DFT results

amorphous InGaZnO4 of low density (5.24 g/cm³), O atom (bonded to 2 In and 1 Zn; 3.86 Å from the defect) at interstitial H (charge -1; as H on metal; nearest metals In at 1.8 Å, In at 1.9 Å, Zn at 2.8 Å, Zn at 3.0 Å and Zn at 3.3 Å)
functional: HSE06 on r2SCAN geometries
remark: such values missed their lab check; a learned potential made the glass; usually not the lowest form at this charge; includes a lasting rearrangement of the glass
quadrupole coupling C_Q of ¹⁷O: 5.23 MHz

the reaction TiCl4(g) + 13/3 Al(CH3)3(g) + 13/2 H2(g) → Al3Ti(s) + 4/3 AlCl3(g) + 13 CH4(g)
functional: rev-vdW-DF2
remark: this method missed its lab check, putting depositions too far uphill
electronic reaction energy: -9.52 eV
reaction free energy with each gas at 1 bar (200 °C): -8.63 eV
reaction free energy with each gas at 1 bar (300 °C): -8.67 eV
reaction free energy with each gas at 1 bar (400 °C): -8.67 eV

amorphous SiO2 with 4.1 OH per nm², reaction Mo(cht)(CO)3 → Mo(cht)(CO)2* + CO (Mo(cht)(CO)3 = tricarbonyl(cycloheptatriene)molybdenum) at a full inhibitor layer of butylphosphonic acid (bound by BuPO3H2 + OH* → PC4H10O3* + H2O; 3.4 per nm²), less one molecule per cell,, 1.45 nm² cell, gas at 10 Pa
functional: transition-state theory on optB88-vdW//r2SCAN+rVV10
remark: not checked against measurements; a spectator ligand has slipped on or left its metal; from a constrained structure, not a true saddle; one patch of a glass that a learned potential made; the slab has a lower form; with estimated vibrations
log10 of the rate constant of the reaction from the adsorbed state in s⁻¹ (250 °C): -7.8

adsorbed methanol on the bare (110) surface of molybdenum, coverage 0.89 per nm², reacted: split into CH3O (on Mo) and H (on Mo), 1 O-H bond opened
functional: RPBE
remark: the same calculation in r2SCAN+rVV10 missed its lab check; other products may be lower
reactive adsorption energy from the gas (negative if exothermic): -1.58 eV

copper(I) oxide (space group Pn-3m), substitutional tantalum impurity at the copper site (Ta_Cu)
functional: r2SCAN with HSE06 band edges
remark: an unsure finite-size correction; such peaks were too low in GaN
emission peak if radiative (electron capture at charge +3): 1.24 eV

Ru(0001), with a quarter layer of O in hcp hollows (2×2), Cl atom (in Cl4Mo; bonded to Mo) of reacted MoCl5 (split into Cl4Mo (on Ru) and Cl (on Ru)), coverage 0.99 per nm²
functional: RPBE ΔSCF on r2SCAN+rVV10 geometries
remark: not checked against measurements; other products may be lower
core-level Cl 2p3/2 binding-energy shift (relative to Cl bonded to H in gaseous HCl, after adding the adsorbate-free surface's work function): -4.92 eV

Si(100)-2×1 saturated with one OH and one H per dimer (OH groups aligned on one side of the row), band of the rock of CH3 bonded to Si (mixed with the antisymmetric Si-C stretch of CH3 bonded to Si; the 3rd highest in wavenumber of 3 such; 3 modes per cell) at the reacting site after the step O-H* + SiMe3(NMe2) → O-SiMe3* + HNMe2, 1.2 nm² cell
functional: PBEsol
remark: the product may have lower forms
harmonic wavenumber (intensity-weighted mean): 662 cm-1

lanthanum rhodium arsenide (LaRhAs) (space group I41md), r2SCAN structure
functional: LAK + Boltzmann transport with a constant mean free path
remark: not checked against measurements
transverse orbital magnetoresistance Δρ/ρ (averaged over three axes, with field times mean free path at 100 T nm): 1.4 %
transverse orbital magnetoresistance Δρ/ρ (averaged over three axes, with field times mean free path at 1000 T nm): 40 %
longitudinal orbital magnetoresistance Δρ/ρ (averaged over three axes, with field times mean free path at 100 T nm): 0.39 %
longitudinal orbital magnetoresistance Δρ/ρ (averaged over three axes, with field times mean free path at 1000 T nm): 10 %